DFT results

In2GaAlSb4 (Cm)
functional: HSE03
remark: doubtful: it includes the strain energy of another functional's geometry
mixing energy relative to Ga3AlSb4 and In3AlSb4 in the Cm structure: 4.049 meV/atom